First-principles data

Q: What does r2SCAN+rVV10 give for an antipolar o-ZrO<sub>2</sub> (011) film (Pbca, freestanding, 5 cation layers thick) (indexed on a 10.1 × 5.3 × 5.1 Å cell, bare) (remark: not checked against measurements)?
A: The mean Bader charge of the cations in cation layer 1, counted inward from the surface and averaged over the two faces is 2.59 e, the mean Bader charge of the cations in cation layer 2, counted inward from the surface and averaged over the two faces is 2.65 e and the mean Bader charge of the cations in cation layer 3, counted inward from the surface and averaged over the two faces is 2.68 e.

Task: estimate the r2SCAN+rVV10 result for a free-standing (110) film of 6 cation layers cut from tetragonal (P42/nmc) HfO2 (indexed on a 3.6 × 3.6 × 5.2 Å cell, 1×2 cell, bare, held to its symmetry) (remark: not checked against measurements; keeps its phase only while its symmetry is held).
Answer: mean Bader charge of the cations in cation layer 1, counted inward from the surface and averaged over the two faces 2.58 e, mean Bader charge of the cations in cation layer 2, counted inward from the surface and averaged over the two faces 2.65 e and mean Bader charge of the cations in cation layer 3, counted inward from the surface and averaged over the two faces 2.67 e

Task: estimate the r2SCAN+rVV10 result for a free-standing (101) film of 8 cation layers cut from polar orthorhombic (Pca21) Hf0.5Zr0.5O2 (polar axis c, Hf and Zr in alternate planes, 1×2 cell, with 3 × (F⁻ added on the positive face and O replaced by F on the negative face) per 74 Å² cell) (remark: not checked against measurements).
Answer: average net cation charge from Bader analysis in cation layer 1, counted from the face with positive bound charge 2.63 e, average net cation charge from Bader analysis in cation layer 2, counted from the face with positive bound charge 2.66 e, average net cation charge from Bader analysis in cation layer 3, counted from the face with positive bound charge 2.67 e, average net cation charge from Bader analysis in cation layer 4, counted from the face with positive bound charge 2.67 e, average net cation charge from Bader analysis in cation layer 5, counted from the face with positive bound charge 2.67 e and average net cation charge from Bader analysis in cation layer 6, counted from the face with positive bound charge 2.66 e